Crystal & Symmetry & System & Functional & κ$_L$ along a in a single 100 nm grain [W/m-K] & Phonon thermal conductivity in the b direction inside one 100 nm grain [W/m-K] & κ$_L$ along c in a single 100 nm grain [W/m-K] \\
\hline
CrCaBaF$_7$ & P2/c, #13 & at 300 K & r2SCAN+U & 1.3 & 1.2 & 1.0 \\